pristine α-Al<sub>2</sub>O<sub>3</sub>(0001), B atom (bonded to 3 H, and to O of the surface) of intact adsorbed BH3, coverage 0.73 per nm² by PBEsol ΔSCF on r²SCAN+rVV10 geometries (remark: not checked against measurements) -> boron 1s core-electron binding energy shift (ΔCEBE) from B bonded to 3 H in gaseous BH<sub>3</sub> -3.28 eV
hydroxyl-covered monoclinic HfO<sub>2</sub>(001) with a bridging OH density of 7.6 × 10¹⁴ cm⁻², B atom (in B2H6; bonded to 3 H, and to O of the surface) of reacted B2H6 (rearranged), coverage 0.95 per nm² by HSE06 ΔSCF on r²SCAN+rVV10 geometries (remark: not checked against measurements; other products may be lower) -> ΔE<sub>B</sub>(B 1s) relative to B coordinated by 4 H and one B in B<sub>2</sub>H<sub>6</sub> gas -1.81 eV
rock-salt MgO, complex of boron replacing magnesium and scandium replacing magnesium, charge +2, atom: B with 3 O at 1.40 to 1.41 Å and 3 Mg at 2.43 to 2.44 Å, part of the defect by r²SCAN ΔSCF (remark: such values missed their lab check, which had only other elements) -> B 1s core-level binding energy shift relative to substitutional B on the Mg site in charge state +1 0.27 eV, initial-state term of ΔE<sub>B</sub>(B 1s) (reference: B on the Mg site, defect charge +1) 0.25 eV, B 1s XPS shift due to final-state effects (referenced to boron substituting for magnesium in the +1 charge state) 0.02 eV
bare (010) β-Ga<sub>2</sub>O<sub>3</sub>, B atom (in BCl2; bonded to 2 Cl, and to 2 O of the surface) of reacted BCl3 (split into BCl2 (on Ga and O) and Cl (on Ga)), coverage 0.73 per nm² by HSE06 ΔSCF on r²SCAN+rVV10 geometries (remark: not checked against measurements; the surface is metastable, as it has a lower form; other products may be lower) -> boron 1s core-electron binding energy shift (ΔCEBE) from B bonded to 3 Cl in gaseous BCl<sub>3</sub> -0.70 eV
BN (F-43m, no. 216), complex of beryllium replacing boron and a nitrogen-site vacancy, charge 0, atom: B with 3 N at 1.53 Å, 1.6 Å from the defect by PBEsol ΔSCF on r²SCAN geometries (remark: such values missed their lab check, which had only other elements) -> B 1s binding energy shift with respect to the pristine bulk -0.28 eV
wurtzite AlN (P63mc), B on Al's site next to Ca on Al's site, charge -1, atom: B with 3 N at 1.45 to 1.57 Å, part of the defect by PBEsol ΔSCF on r²SCAN geometries (remark: such values missed their lab check, which had only other elements) -> B 1s core-level binding energy shift relative to substitutional B on the Al site in charge state 0 -0.88 eV
zircon-type HfSiO<sub>4</sub>, complex of boron replacing silicon and antisite silicon on the hafnium sublattice, charge -1, atom: B with 4 O at 1.45 to 1.57 Å, part of the defect by r²SCAN ΔSCF (remark: such values missed their lab check, which had only other elements) -> B 1s core-level binding energy shift relative to substitutional B on the Si site in charge state -1 0.38 eV, initial-state term of ΔE<sub>B</sub>(B 1s) (reference: B on the Si site, defect charge -1) 0.32 eV, B 1s XPS shift due to final-state effects (referenced to boron substituting for silicon in the -1 charge state) 0.06 eV
silanol-terminated α-quartz SiO<sub>2</sub>(0001) slab (geminal SiOH: 9.7 nm⁻²), B atom (bonded to 3 H, and to O of the surface) of intact adsorbed BH3, coverage 0.70 per nm² by PBEsol ΔSCF on r²SCAN+rVV10 geometries (remark: not checked against measurements) -> boron 1s core-electron binding energy shift (ΔCEBE) from B bonded to 3 H in gaseous BH<sub>3</sub> -3.35 eV
4H-SiC, complex of boron replacing silicon and scandium replacing silicon, 4H polytype, charge 0, on the Si site with 4 C at 1.88 to 1.89 Å, atom: B with 4 C at 1.61 to 1.84 Å, part of the defect by HSE06 ΔSCF on r²SCAN geometries (remark: such values missed their lab check, which had only other elements) -> B 1s core-level binding energy shift relative to substitutional B on the Si site in charge state -1 0.81 eV
wurtzite BeO (P63mc), B on Be's site next to F on O's site, charge -2, atom: B with 1 O at 1.46 Å and 4 Be at 1.90 to 2.02 Å, part of the defect by HSE06 ΔSCF on r²SCAN geometries (remark: such values missed their lab check, which had only other elements) -> B 1s core-level binding energy shift relative to substitutional B on the Be site in charge state +1 -7.34 eV
clean Cu(100) surface, B atom (bonded to 3 Cl, and to 2 Cu of the surface) of intact adsorbed BCl3, coverage 0.99 per nm² by PBEsol ΔSCF on r²SCAN+rVV10 geometries (remark: not checked against measurements) -> E<sub>B</sub>(B 1s) + Φ(adsorbate-free surface) − E<sub>B</sub>(B 1s of B bonded to 3 Cl in gas-phase BCl<sub>3</sub>) -3.77 eV
clean, distorted cubic TaN(100) surface, B atom (bonded to 4 H and B; one of 2 alike) of intact adsorbed B2H6, coverage 0.65 per nm² by r²SCAN ΔSCF on r²SCAN+rVV10 geometries (remark: not checked against measurements; the thin slab distorts; the surface is metastable, as it has a lower form; the slab is probably too thin, so it may be 0.4 eV off; at best metastable, as a reacted form is lower) -> E<sub>B</sub>(B 1s) + Φ(adsorbate-free surface) − E<sub>B</sub>(B 1s, B bonded to 4 H and B in B<sub>2</sub>H<sub>6</sub> gas) -3.74 eV, B 1s core-level shift in the initial-state approximation (referenced to B bonded to 4 H and B in gas-phase B<sub>2</sub>H<sub>6</sub>, with the pre-adsorption work function added) 0.66 eV, final-state term of the B 1s CLS (ref. B bound to 4 H and B in B<sub>2</sub>H<sub>6</sub> gas, adsorbate-free surface WF added) -4.40 eV